r2SCAN with a full core hole predicts that an O atom (neighbours Zn at 1.89 Å (which has 4 O), Zn at 1.95 Å (5 O), In at 2.02 Å (5 O); 3.09 Å from the defect) at an O vacancy (charge +2; the missing O was bonded to 1 In, 1 Ga and 2 Zn; nearest metals In at 2.4 Å, Zn at 2.4 Å, Ga at 2.6 Å, Zn at 3.0 Å and Zn at 3.2 Å) in amorphous InGaZnO₄ cooled from the melt at 270 K/ps (remark: such values missed their lab check; a learned potential made the glass) has an E_onset(with defect) − E_onset(without defect) for the same atom's O K-edge absorption of -0.43 eV and an O K-edge NEXAFS centroid shift referenced to the same atom without the defect of -0.17 eV.